Simulation summary

At the PBEsol level, the band of the O-H stretch of hydrogen-bonded OH bonded to Si (the lower in wavenumber of 2 such; one mode per cell) at the reacting site after the step O-H* + SiMe3(NEt2) → O-SiMe2(NEt2)* + CH4 on α-cristobalite SiO2(101) slab bearing 4.9 single silanols (≡Si-OH) per square nanometer of surface (simulation cell of 1.6 nm²) (remark: such values missed their lab check in r2SCAN+rVV10; the product may have lower forms) shows an ω_harm of 2012 cm^-1. According to r2SCAN+rVV10, the band of the bend of BH bonded to B and Si (the higher in wavenumber of 2 such; one mode per cell) at the reacting site after the step Si-H* + B2H6 → Si-B2H5* + H2 on H-passivated Si(100)-2×1 surface made up of H–Si–Si–H dimers (simulation cell of 1.2 nm²) (remark: the product may have lower forms) has an ω_harm of 1008 cm^-1.